Computed values

Calculations on ZrTiPt (I4mm) with DFT (r2SCAN) yield a ΔHf of -0.75 eV per atom. With DFT (PBEsol), we obtain for Ca10CuAg (I4/mmm) ((110)-plane biaxial strain: -1.2%) (remark: without LO-TO splitting) a maximum zone-center phonon frequency (no LO-TO splitting) of 190 1/cm. Calculations on TiTaNb2Mo4 (R-3m) with hybrid DFT (HSE06) yield a calculated band-gap energy of 0.00 eV. Calculations on NiAu3Al8 (Pm-3m) with optB88-vdW (remark: doubtful; without LO-TO splitting) yield a maximum zone-center phonon frequency (no LO-TO splitting) of 313 1/cm. With AM05, we obtain for NbRhZn (I4mm) a density of states within about 0.2 eV of the Fermi energy of 0.689 states/eV per atom and an average electron speed at the Fermi level of 2.865 10⁵ m/s. With DFT (PBEsol), we obtain for Ta3PtB4 (Pmmm) a θD^el of 484.2 K. With DFT (r2SCAN), we obtain for YSi2 (P6/mmm) (remark: without LO-TO splitting) a maximum zone-center phonon frequency (no LO-TO splitting) of 404 1/cm. With PET-OMAD-S+D3(BJ) (machine-learned potential), we obtain for Bi2S2Te (Cm) an atomic volume of 26.2 Å^3/atom. Calculations on ordered Sc0.5In0.25Al0.25N (P4mm) ((001)-plane biaxial strain: +2.25%) with hybrid DFT (HSE06) yield an atomic volume of 11.3 Å^3/atom. Calculations on HfAuGa (F-43m) with MS2 yield a directionally averaged hole effective mass (harmonic mean) of 0.725 m_e. Calculations on Sc3In2GaN6 (P3m1) (+2.25% shear strain between [1-100] and [0001]) with evGW@r²SCAN yield a calculated band-gap energy of 2.33 eV. With DFT (r2SCAN), we obtain for NaGeCl3 (R3c) a lowest zone-center optical phonon frequency (negative if imaginary) of 36.09 1/cm, a mean electronic dielectric constant ε∞ of 2.712, a long-wavelength index of refraction (isotropic average) of 1.647 and a ne − no of -0.029. Calculations on MgTl2Se4 (R-3m) with HSE06+D3(BJ) yield a ΔHf of -0.57 eV per atom. Calculations on CsAlSe3 (Cc) with PET-OMAD-S (machine-learned potential) yield an atomic volume of 32.0 Å^3/atom. With PET-OMat-S (machine-learned potential), we obtain for CuBiTiS4 (Imma) a ΔHf of -0.69 eV per atom. With r²SCAN0, we obtain for Ca2SSe (P4/mmm) (+0.75% biaxial strain in the (001) plane) a calculated band-gap energy of 4.22 eV. Calculations on Na2SnTeO6 (R3) with DD-RSH-CAM yield a calculated band-gap energy of 6.59 eV. With DFT (PBEsol), we obtain for half-Heusler TaIrSn a lowest zone-center optical phonon frequency (negative if imaginary) of 160.9 1/cm, a mean electronic dielectric constant ε∞ of 18.53, a long-wavelength index of refraction (isotropic average) of 4.304 and a ne − no of 0.000. Calculations on HfNiTi2Si4 (Pm) with PET-OMat-S (machine-learned potential) (remark: without LO-TO splitting) yield a maximum zone-center phonon frequency (no LO-TO splitting) of 455 1/cm. With r²SCAN+rVV10, we obtain for SnAs2Se2Te2 (R3m) (lattice fixed to that of SnSb2Se2Te2) a calculated band-gap energy of 0.00 eV. Calculations on AgIn3As2S2 (P-4m2) (under 4.5 GPa pressure) with hybrid DFT (HSE06) yield a calculated smallest valence-to-conduction band gap at the same k-point of 0.868 eV. With BEEF-vdW, we obtain for ordered Cd0.2Hg0.6Zn0.2S (R3m) an atomic volume of 26.1 Å^3/atom. Calculations on Y2WN4 (Fddd) with r²SCAN+D3(BJ) yield a lowest zone-center optical phonon frequency (negative if imaginary) of 85.05 1/cm, a mean electronic dielectric constant ε∞ of 6.282 and a long-wavelength index of refraction (isotropic average) of 2.506. With r²SCAN+rVV10, we obtain for CaPb4S5 (Immm) an effective mass of electrons of 0.28 m_e.